formula; symmetry; case; functional; result
La3RuTe; Pnma; -; r2SCAN+rVV10; maximum ρλ over the transport axes 56.3 ×10⁻¹⁶ Ω m²
Al4Co5Nb; P4/mmm; -; r2SCAN meta-GGA; "Fermi-level DOS projected onto Nb 4d orbitals (per eV per Nb atom) 0.75; Fermi-level DOS projected onto Co 3d orbitals (per eV per Co atom) 0.38; Fermi-level DOS projected onto Al 3p orbitals (per eV per Al atom) 0.10"
Ni4RhSc; F-43m; -; r2SCAN meta-GGA; "intensity reflection coefficient at 450 nm 60 %; intensity reflection coefficient at 550 nm 60 %; intensity reflection coefficient at 633 nm 61 %; intensity reflection coefficient at 650 nm 62 %"
B4CaPd12; Im-3; -; r2SCAN meta-GGA; heat of formation -0.32 eV per atom
O9P2Pb2V; P21/c; -; r2SCAN+U; VB1–VB2 splitting in the spin channel of the VBM 0.00 eV
Rh2ZnGa; P4/mmm; -; r2SCAN meta-GGA; volume 13.4 Å³ per atom
B4Ir5Sr2; Fmmm; -; r2SCAN meta-GGA; maximum ρλ over the transport axes 22.2 ×10⁻¹⁶ Ω m²
PtTe5; P2/m; -; r2SCAN+rVV10; "unscreened plasma energy of the conduction electrons 2.85 eV; unscreened plasma energy (minimum over polarisation directions) 1.46 eV; lowest-energy plasmon 17.92 eV; −Re(ε)/Im(ε) at a wavelength of 633 nm 0.53; solar-weighted absorptance of an optically thick sample 33 %; daylight transmittance of a 10 nm film 17 %"
AuCu3S2; P1; -; r2SCAN meta-GGA; "band gap pressure coefficient -90.5 meV/GPa; theoretical volumetric deformation potential of the energy gap 4.56 eV; theoretical direct-gap volume deformation potential aV 1.46 eV; K 50.4 GPa"
As2LaNi2Sr; P-3m1; -; r2SCAN meta-GGA; "Vzz at the As nucleus -4.77 ×10²¹ V/m²; arsenic electric field gradient (EFG) asymmetry parameter 0.00; modulus of the arsenic nuclear quadrupole coupling e²Qq/h 35.9 MHz; highest-frequency As NQR line 17.9 MHz"
Mg2N4SiSn; I-42m; Sn-119 Mossbauer data; r2SCAN meta-GGA; "isomer shift (IS) at the Sn site relative to CaSnO3 or SnO2 0.98 mm/s; Sn quadrupole splitting -0.85 mm/s; Vzz at the Sn nucleus 10.2 ×10²¹ V/m²; tin electric field gradient (EFG) asymmetry parameter 0.00"
Ni5AlP2; Immm; -; r2SCAN meta-GGA; "plasma energy ħω_p 4.59 eV; √⟨v_F²⟩ 4.05 ×10⁵ m/s; λ × ρ0 10.4 ×10⁻¹⁶ Ω m²; min. plasma freq. 3.75 eV; maximum plasma frequency 5.38 eV; resistivity–mean free path product along the best axis 8.03 ×10⁻¹⁶ Ω m²"